r2SCAN+rVV10 gives the etch step (*O)2SiCl2 + HCl(g) → (*O)SiCl3 + *OH (HCl breaking the Si-O back bond; once the site has reacted with 1 HCl) on (101) face of low cristobalite (SiO2) bearing 4.9 Cl atoms per nm² (simulation box with 1.63 nm² in-plane area) (remark: charges from the smooth valence density) a net charge of the gas-derived atoms at the transition state from Bader analysis of -0.02 e and a sum of the Bader charges of the atoms from the gas phase (products adsorbed) of -0.04 e.